When VMoCl6 (space group P-31m) is calculated with hybrid DFT (HSE06), the net spin moment is 0.62 μB per atom. We ran r2SCAN+rVV10+SOC on NbWMo2S8 (space group P-6m2) (at 1.5 GPa) and found that its volume per atom is 17.9 A^3/atom. We ran MACE-MPA-0 (machine-learned potential) on hafnium tungsten carbide (HfWC2) (space group R-3m) (+1% uniaxial strain along [1-100]) and found that its volume per atom is 11.3 A^3/atom. When AlTaO4 (space group I41md) (-1.5% biaxial strain in the (001) plane) is calculated with DFT-PBE, the directionally averaged hole effective mass (harmonic mean) is 1.709 m_0, the E(ε) − E(0) is 6.090 meV atom⁻¹ and the average in-plane stress (tensile positive) is -6.007 GPa.